| Compound | Symmetry | Theory | Result |
|---|---|---|---|
| C5H4BrNO | Pna21 | r2SCAN+rVV10 | hole mass parallel to the c-axis 17 m0; hole effective mass along the a axis 24 m0 |
| Sc2TiAlO (scandium titanium aluminum oxide) | P4/mmm | r2SCAN meta-GGA | shortest Ti–O distance 2.03 Å; shortest Sc–O distance 2.21 Å; shortest Sc–Al distance 3.00 Å |
| CrRhO4 (chromium rhodium oxide) | I41md | HSE06 hybrid DFT | computed spin-resolved band gap (one channel) 3.41 eV |
| Pd2Cu5Ag intermetallic | I4/mmm | r2SCAN meta-GGA | heat of formation -0.04 eV atom⁻¹ |